In the lab, ZrSiO4 (zircon, I41/amd) shows a formation enthalpy of -2033.4 kJ/mol (298 K). According to DFT-LDA, ZrSiO4 in R-3m has a ΔH_f of -2.90 eV/atom.

According to PET-OMat-S (machine-learned potential), Zr3Ru2Si4 in C2/m, monoclinic (remark: without LO-TO splitting) has a highest Γ-point phonon frequency of 442 cm^-1.

At the r2SCAN+SOC level, Sc3GeN in Pm-3m, cubic (at 12 GPa) shows an average DOS within approximately ±0.2 eV of the Fermi level of 0.503 states/eV per atom.

At the HSE06 hybrid DFT level, Cs5AuAsP in R-3m, rhombohedral (R-3m atomic arrangement with 0% mixed pairs) shows a calculated bandgap of 1.43 eV.

At the DFT (PBEsol) level, Ca8Pt in Fm-3m, cubic shows a compression modulus of 21 GPa.

At the PET-OMAD-S (machine-learned potential) level, In5AlP5Sb in P3m1, trigonal shows a ΔH_f of -0.19 eV/atom.

At the HSE06+D3 level, C34H44 in P-1, triclinic (at 3 GPa) shows an electron effective mass of 2.24 mₑ.

According to OFR2, FeTi2Ga2 in P4/mbm (-3% biaxial strain in the (001) plane) has a net magnetization of 0.19 μB/atom.

According to PBEsol+DMFT, Fe2Rh8Zn2SnPb3 in I4/mmm has a maximum dynamically screened moment of a d shell in the paramagnetic state of 2.876 Bohr magnetons and a maximum instantaneous local moment of a d shell of 2.993 Bohr magnetons.

According to DFT (PBEsol), TiCo4Pt in F-43m (-0.5% biaxial strain in the (111) plane) has a strain energy of 0.738 meV/atom and a mean in-plane stress σ_∥ (positive = tensile) of -1.837 GPa.

At the PET-OMAD-S+D3(BJ) (machine-learned potential) level, NOBrF4 in I4cm, tetragonal (at 1 GPa) shows a volume per atom of 14.1 Å^3/atom.

At the r2SCAN meta-GGA level, Cu2SnTe3 in Imm2, orthorhombic (at 1 GPa) shows a volume per atom of 28.2 Å^3/atom.